Calculated properties

compound & system & method & remark & result \\
\hline
Mo_3 cluster on the bare CoSi$_2$(111) surface, Si-Co-Si trilayer termination & lowest-energy flat-lying configuration & r2SCAN+rVV10 & - & min. d(Mo–Mo), intracluster 2.34 Å; distance to the nearest surface Co atom 2.52 Å; Bader net charge on the supported cluster (positive = electron-deficient) 0.92 e; cluster net spin magnetic moment from Hirshfeld analysis 0.0 Bohr magnetons; E$_{adh}$, frozen free-cluster reference (positive = bound) 10.48 eV \\
Mo_4 on θ-TaN(0001) terminated by 1 ML NH at the next N sites & lowest-energy flat-lying configuration & PBEsol & an idealized termination & min. d(Mo–Mo), intracluster 2.14 Å; distance to the nearest surface H atom 2.09 Å; Bader net charge on the supported cluster (positive = electron-deficient) 1.59 e; cluster net spin magnetic moment from Hirshfeld analysis 0.5 Bohr magnetons; E$_{adh}$, frozen free-cluster reference (positive = bound) 3.68 eV \\
Mo_6 adsorbed on O-for-N substituted TiN(111) (the next N layer fully replaced by O) & lowest-energy flat-lying configuration & r2SCAN+rVV10 & an idealized termination & min. d(Mo–Mo), intracluster 2.16 Å; distance to the nearest surface O atom 2.04 Å; Bader net charge on the supported cluster (positive = electron-deficient) 2.53 e; cluster net spin magnetic moment from Hirshfeld analysis 0.6 Bohr magnetons; E$_{adh}$, frozen free-cluster reference (positive = bound) 8.20 eV \\
Mo_5 cluster on α-cristobalite SiO$_2$(101) functionalized with Cl at 4.9 per nm² & minimum-energy piled-up or vertical arrangement & r2SCAN+rVV10 & - & min. d(Mo–Mo), intracluster 2.22 Å; distance to the nearest surface O atom 2.51 Å; Bader net charge on the supported cluster (positive = electron-deficient) 0.22 e; cluster net spin magnetic moment from Hirshfeld analysis 0.0 Bohr magnetons; E$_{adh}$, frozen free-cluster reference (positive = bound) 1.58 eV \\